HISS gives the La5In3(101) surface [I4/mcm] (film 8.3 angstroms in thickness) a density of states within about 0.2 eV of the Fermi energy of 0.785 states/eV per atom.
DFT (r2SCAN) predicts that BaRuIrGe2 [I-4m2] has a density of states within about 0.2 eV of the Fermi energy of 0.385 states/eV per atom.
DFT (r2SCAN) gives the TaCu2Al(110) surface [P4/mmm] (film 6.1 angstroms in thickness) (remark: doubtful) a density of states within about 0.2 eV of the Fermi energy of 0.587 states/eV per atom.
rev-vdW-DF2 predicts that YZrP2 [R-3m] has a density of states within about 0.2 eV of the Fermi energy of 0.399 states/eV per atom and an avg. Fermi velocity vF of 6.113 10⁵ m/s.
HISS gives the (010) surface of Ga2PSb [C2/m] (7.3 Å film) (remark: doubtful) a density of states within about 0.2 eV of the Fermi energy of 0.302 states/eV per atom.
DFT (r2SCAN) predicts that the TaNb2Ge6(001) surface [C222] (film 20.2 angstroms in thickness) has a density of states within about 0.2 eV of the Fermi energy of 0.522 states/eV per atom.
DFT (r2SCAN) gives Ti4VPd3 [P4/mmm] a density of states within about 0.2 eV of the Fermi energy of 1.057 states/eV per atom.
DFT (LDA) gives a (100)-oriented slab of PdPb2 (thickness of about 14 Å, with substitution of the outermost Pb by In) a density of states within about 0.2 eV of the Fermi energy of 0.570 states/eV per atom.
AM05 gives the SrPtZn(11-20) surface [P6_3/mmc] (film 8.7 angstroms in thickness) (remark: doubtful) a density of states within about 0.2 eV of the Fermi energy of 0.378 states/eV per atom.
DFT (LDA) predicts that the (010) surface of Y3Ag2Si4 [C2/m] (8.4 Å film) has a density of states within about 0.2 eV of the Fermi energy of 0.386 states/eV per atom.
DFT (PBEsol) predicts that the NbVMo2(110) surface [Fm-3m] (film 6.6 angstroms in thickness) has a density of states within about 0.2 eV of the Fermi energy of 1.228 states/eV per atom.
DFT (PBEsol) gives the BaPdNiZn(11-20) surface [R3m] (film 6.5 angstroms in thickness) a density of states within about 0.2 eV of the Fermi energy of 0.649 states/eV per atom.
DFT (PBEsol) gives the (0001) surface of Ni2CuGe4 [R-3m] (16.2 Å film) a density of states within about 0.2 eV of the Fermi energy of 0.439 states/eV per atom.
vdW-DF2 gives Ba4CaZn [P4/mmm] a density of states within about 0.2 eV of the Fermi energy of 1.558 states/eV per atom.
DFT (r2SCAN) gives the PdAgS4(010) surface [P2/c] (film 7.7 angstroms in thickness) a density of states within about 0.2 eV of the Fermi energy of 0.537 states/eV per atom.
DFT (PBEsol) predicts that the (11-20) surface of CoNiCu2 [R3m] (3.7 Å film) has a density of states within about 0.2 eV of the Fermi energy of 1.016 states/eV per atom, a spin polarization ratio near the Fermi energy of -66.22 % and a maximum local spin moment of 1.913 μ_B.
hybrid DFT (HSE06) predicts that Ti2RuAu [P4/mmm] has a density of states within about 0.2 eV of the Fermi energy of 0.669 states/eV per atom and an avg. Fermi velocity vF of 4.296 10⁵ m/s.
DFT (PBEsol) predicts that the VNiGe(010) surface [P2_1/m] (film 8.1 angstroms in thickness) has a density of states within about 0.2 eV of the Fermi energy of 0.886 states/eV per atom.
DFT (r2SCAN) predicts that the Sr3AuIn3Ge2(10-10) surface [P-62m] (film 6.5 angstroms in thickness) has a density of states within about 0.2 eV of the Fermi energy of 0.935 states/eV per atom.
DFT (r2SCAN) gives ZrNbGa [P4/nmm] a density of states within about 0.2 eV of the Fermi energy of 0.803 states/eV per atom.
SCAN+rVV10 gives the Y3Pd2Ga3Ge(10-10) surface [P-62m] (film 19.1 angstroms in thickness) a density of states within about 0.2 eV of the Fermi energy of 0.425 states/eV per atom.
DFT (r2SCAN) predicts that the (110) surface of Hf4CoAg [P4/mmm] (8.9 Å film) has a density of states within about 0.2 eV of the Fermi energy of 0.736 states/eV per atom, a spin polarization ratio near the Fermi energy of 5.40 % and a maximum local spin moment of 1.218 μ_B.
DFT (r2SCAN) gives the Pd8Al2Sb(100) surface [C2/m] (film 13.2 angstroms in thickness) a density of states within about 0.2 eV of the Fermi energy of 0.372 states/eV per atom.
optB86b-vdW predicts that the (100) surface of Ti3Ge2 [P4/mbm] (13.5 Å film) has a density of states within about 0.2 eV of the Fermi energy of 1.124 states/eV per atom.